Calculated properties

HSE06-D3(BJ)//r²SCAN+rVV10 gives a neutral N atom on C's site in H-covered 4H-SiC(000-1) (0.98 nm² cell) (remark: r2SCAN+rVV10 missed its lab check) a segregation energy, E(atomic layer 3) − E(atomic layer 5) of 0.10 eV and a segregation energy from the fifth atomic layer to the top atomic layer, with that site's H gone to the gas as ½ H2 (negative if favourable) of -1.56 eV.
r²SCAN gives an ordered alloy with Zn on 1 of 8 Al sites in AlN in P63mc (wurtzite structure, neutral Al7ZnN8 cell of symmetry P3m1, in tension along [0001], other stresses relaxed) a deformation energy ΔE at 1% strain in tension of 0.8 meV per atom, a deformation energy ΔE at 2.5% strain in tension of 6.0 meV per atom, a deformation energy ΔE at 5% strain in tension of 25.8 meV per atom, a deformation energy ΔE at 7.5% strain in tension of 59.5 meV per atom, a deformation energy ΔE at 10% strain in tension of 105.8 meV per atom and a deformation energy ΔE at 12.5% strain in tension of 162.5 meV per atom.
transition-state theory on r²SCAN+rVV10 predicts that bis(cyclopentadienyl)dihydridomolybdenum adsorbed on clean molybdenum (110) surface (1.12 nm² surface unit cell, gas-phase pressure of 10 Pa) (remark: the adsorbed molecule has a nearly broken bond) has a log10 of the equilibrium fractional coverage by the intact molecule at 250 °C, ignoring reactions of 0.0.
DD-r²SCAN + one-dimensional multiphonon theory with HSE06 coupling gives an oxygen–zinc divacancy in InGaZnO4 in P2/m, no. 10 (cation-ordered structure, O site coordinated by 2 Ga + 2 Zn, average distance 1.99 Å, total magnetic moment 0 μB for q = +2 and 1 μB for q = +1, metastable configuration for q = +1) (remark: one charge is never the lowest (negative U); from an extrapolated curve; other routes probably dominate; near or past the s-wave limit, so it only shows fast capture; such values missed their lab check badly, and real capture can be far faster) a direct non-radiative multiphonon capture cross-section for electrons at 300 K, defect initially in charge state +2 of 7.9e-13 cm².
r²SCAN+rVV10 predicts that Y-doped wurtzite AlN (16.7% of cations replaced), dopants in full columns along [0001] (relaxed lattice, Al40Y8N48 simulation cell) (remark: this method missed its lab check) has a basal-plane high-frequency permittivity ε∞,11, 3 ∥ c of 4.74 and an ε∞ (E ∥ c) of 4.76.
r²SCAN+rVV10 predicts that the 180° domain wall on (010) in polar orthorhombic (Pca21) Zr0.875Ti0.125O2 (with the tetragonal pattern kept and the polar layers in register, one random arrangement of 216 sites) has an avg. Zr bond length, mid-domain of 2.158 angstrom, an avg. Ti bond length, mid-domain of 2.075 angstrom, an average bond length of Zr at the domain wall of 2.188 angstrom and an average bond length of Ti at the domain wall of 2.018 angstrom.
r²SCAN+rVV10 predicts that a single Ru adatom on α-cristobalite SiO2(101) with 4.9 NH2 per nm² (unreacted with the surface) (remark: this method missed its lab check; may include a change of the surface itself; an atom lies within the surface; the surface is metastable, as it has a lower form) has a single-atom adsorption strength relative to the gas-phase atom (higher = more strongly bound) of 1.83 eV.
ωB97M-V//ωB97X-D3(BJ) gives the gas-phase dissociative electron attachment e⁻ + InMe2(SiCl3) → InMe(SiCl3)⁻ + CH3 (remark: not checked against measurements) a thermochemical onset at 0 K of 0.23 eV.
r²SCAN gives Ca substituting for In in InP (charge state -1) an off-center displacement of Ca of 0.00 angstrom.
harmonic transition-state theory on r²SCAN+rVV10//rev-vdW-DF2 gives CHCHCHCHCCH* dissociation into CHCHCHCCH* and CH* on the Al-terminated θ-CuAl2(001) surface (remark: the same calculation in rev-vdW-DF2 missed its lab check on barriers; the surface itself rearranges) a log10 kf(200 °C) in s⁻¹ of -0.3, a log10 kf(300 °C) in s⁻¹ of 2.2, a log10 kf(400 °C) in s⁻¹ of 3.9 and a log10 of the reverse rate constant in s⁻¹ at 300 °C, per site at unit coverages of 0.7.
rev-vdW-DF2 gives O adatom on Ir(111) precovered with 11.6 F atoms per nm² (simulation cell of 1.03 nm² in the surface plane) a minimum bond length from adsorbed-species oxygen to surface iridium of 2.05 angstrom.
r²SCAN+rVV10 predicts that a free-standing β-Ga2O3 (-201) slab (C2/m phase) with 6 cation layers (hkl for a 12.2 × 3.0 × 5.8 Å cell, 2×1 in-plane cell, +4 HF per face per 45 Å²) (remark: not checked against measurements) has an avg. bond length (cation layer no. 1 from the surface, top/bottom avg.) of 1.965 angstrom, an avg. bond length (cation layer no. 2 from the surface, top/bottom avg.) of 1.921 angstrom and an avg. bond length (cation layer no. 3 from the surface, top/bottom avg.) of 1.932 angstrom.
GGA-PBEsol predicts that randomly placed Al atoms on Ru sites in RuAl in Pm-3m (6.1 per 100 lattice sites, or 12% of the Ru sites) has a closest Ru···Ru contact of 2.86 angstrom, a d_min(Ru–Al) of 2.41 angstrom and a closest Al···Al contact of 2.57 angstrom.
LAK on r²SCAN geometries predicts that an O atom (neighbours Ga at 1.81 Å (which has 4 O), In at 2.06 Å (6 O), In at 2.30 Å (6 O); 2.9 Å from the defect) at an O vacancy (charge 0; the missing O was bonded to 1 In and 2 Ga; nearest metals Ga at 1.6 Å, In at 2.2 Å, Ga at 3.1 Å, Ga at 3.7 Å and In at 3.8 Å) in amorphous InGaO_x (In/Ga = 1/1) (remark: such values missed their lab check; a learned potential made the glass) has a ¹⁷O C_Q of 5.30 MHz and an EFG asymmetry parameter η of 0.63.
ωB97X-D3(BJ) gives the reactant complex of the gas-phase abstraction ZrF4 + CH3 → ZrF3 + CH3F (doublet) a Zr–F separation for the bond that undergoes scission in the reaction of 1.91 angstrom, a Zr–F Mayer BO (bond cleaved in the reaction) of 0.90, a r(C–F) for the bond made in the reaction of 3.04 angstrom and a Mayer bond order of the new C–F bond made by the reaction of 0.00.
HSE06 on r²SCAN+rVV10 geometries predicts that AlN in the NaCl (B1) structure containing 16.7% dysprosium on the metal sites (fully relaxed, single Al40Dy8N48 SQS) (remark: not checked against measurements; 4f levels left out) has a valence band edge relative to the wurtzite VBM, with levels aligned at the anions of 0.92 eV and a conduction-band offset relative to the wurtzite phase, aligned at the anions of -0.51 eV.
ωB97X-D3(BJ) gives gaseous ZnMe(nBu)⁺ (doublet, cation of: butyl(methyl)zinc) a Hirshfeld charge of the zinc atom of 0.58 e, a q_Hirshfeld(CH₃) of -0.03 e, a Hirshfeld charge on the butyl ligand of 0.45 e, a Hirshfeld spin population on the Zn atom of 0.12, a CH3 spin population (Hirshfeld) of 0.15 and a Hirshfeld spin population on the butyl ligand of 0.73.
r²SCAN predicts that a Ga atom (bonded to 5 O; 3.92 Å from the defect) at an O vacancy (charge 0; the missing O was bonded to 2 In and 1 Zn; nearest metals In at 1.7 Å, Zn at 1.8 Å, In at 1.9 Å, In at 3.3 Å and Zn at 3.3 Å) in amorphous In-Ga-Zn oxide (In:Ga:Zn = 3:1:1) (remark: such values missed their lab check; a learned potential made the glass; it may ionize in a larger cell; includes a lasting rearrangement of the glass) has a ⁷¹Ga QCC (C_Q) of 15.7 MHz and an EFG asymmetry parameter η of 0.69.
r²SCAN predicts that interstitial O in Si (most stable configuration on the diffusion path) (remark: a doubtful electronic state; this method missed its lab check) has a relaxation volume in charge state 0 of 12.4 Å3.
LAK predicts that CsCl-type RhGa (relaxed using the r2SCAN functional) has an areal ballistic conductance for transport normal to the (001) plane of 0.552 ×10¹⁵ S/m², an areal ballistic conductance for transport normal to the (110) plane of 0.477 ×10¹⁵ S/m² and an areal ballistic conductance for transport normal to the (111) plane of 0.494 ×10¹⁵ S/m².
LAK predicts that Y5Si3C in P63/mcm, no. 193 (relaxed using the r2SCAN functional) has a mean Fermi velocity vF of 2.40 ×10⁵ m/s.
r²SCAN+rVV10 gives the reaction O-H* + Hf(NMe2)4 → O-Hf(NMe2)3* + HNMe2 (Hf(NMe2)4 = tetrakis(dimethylamido)hafnium) at a full inhibitor layer of acetylacetone (enol) (bound by Hacac + OH* → C5H7O2* + H2O; 3.6 per nm²), less one molecule per cell, on amorphous Al2O3 surface with an OH density of 7.2 nm⁻² (lateral cell area: 1.11 nm²) (remark: not checked against measurements; one patch of a glass that a learned potential made; the slab has a lower form) a reaction energy to the adsorbed products, relative to the separated reactants of 0.18 eV.
r²SCAN on HSE06 geometries predicts that the complex formed by O substituting for C and a C monovacancy in zinc-blende SiC (3C polytype, charge +1, spin 1/2, about Cs symmetry, nucleus: C with 4 Si at 1.87 to 1.90 Å, 1.87 Å from the atom with the most spin, mean of 2 alike) has a Voronoi spin population of the atom of 0.057 electrons.
DD-RSH-CAM predicts that N substituting for S in 3R-MoS2 (at the 3a Wyckoff position with 3 Mo nearest neighbours, average distance 2.40 Å) (remark: may be too deep; this method missed its lab check) has an E(0/-1) - E_VBM of 0.37 eV and an E_CBM - E(0/-1) of 1.01 eV.